CCrNTi (space group Cm), shear strain of +2.4% between the [001] and [010] directions
functional: PET-OMat-S (machine-learned potential)
E_strain: 1.537 meV/atom
shearing stress: 2.214 GPa

MoS3TaTe (space group P3m1)
functional: rev-vdW-DF2
V/N: 20.2 Å^3/atom

Bi4GeSnTe8 (space group C2/m)
functional: GFN1-xTB (tight binding)
remark: doubtful: it relaxed to a cell whose proportions differ from the given one's by over 8%
V/N: 27.8 Å^3/atom

MoSn4S10 (space group P-3m1), at 2 GPa
functional: vdW-DF-cx
remark: doubtful: the average over energy may be far from the value at the Fermi level itself, and can even change the other way
density of states N(E) averaged over approximately E_F ± 0.4 eV: 0.195 states/eV per atom

MoO4Ta (space group Cmmm)
functional: revPBE
remark: doubtful: the cell isn't fully relaxed
V/N: 11.8 Å^3/atom

barium iron niobate (Ba2FeNbO6) (space group P4/mmm), +1% uniaxial deformation along [100]
functional: CHGNet 0.3.0 (machine-learned potential)
remark: not the ground state
E_strain: 0.832 meV/atom
tension-positive uniaxial stress: 1.823 GPa

Hf3Si8Ti (space group C222), +1% isotropic strain within the (001) plane
functional: PET-MAD-S 1.6 (machine-learned potential)
E_strain: 2.815 meV/atom
average in-plane stress (tensile positive): 2.862 GPa

Hg3MgO4 (space group Pm)
functional: r2SCAN meta-GGA
formation energy per atom: -0.88 eV/atom